Calculated properties

Formula  Symmetry  Method  Li K-edge XANES first-peak cross section (BSE) [Mb]
Rb$_{2}$LiAlF$_{6}$  P6$_{3}$mc  the Bethe-Salpeter equation for an X-ray absorption spectrum (on r2SCAN's bands)  19.2